Computed values

| Crystal | Case | Theory | Remark | Reactant adsorption energy (negative if bound) [eV] |
|---|---|---|---|---|
| α-cristobalite SiO2(101) with 4.9 single silanols per nm² | reaction O-Zr(NEtMe)3* + H → O-Zr(NEtMe)2(NMeCHMe)* + H2 (hydrogen abstraction by a radical; following O-H* + Zr(NEtMe)4 → O-Zr(NEtMe)3* + HNEtMe; the grafted Zr is bonded to one O and one OH of the surface), 1.63 nm² cell | r2SCAN+rVV10 | not checked against measurements; no other adsorption site was searched | -0.11 |